Computed values

Q: What does RPBE give for Y at the [12̄10](101̄1) STGB in hcp Ru (tilt axis [12̄10], boundary plane (101̄1)) (solute concentration at the boundary of 1 atom/0.66 nm²) (remark: the same calculation in r2SCAN missed its lab check)?
A: The min E_seg vs. substitutional solute in bulk Ru (E_seg < 0: segregation favored) is -0.73 eV.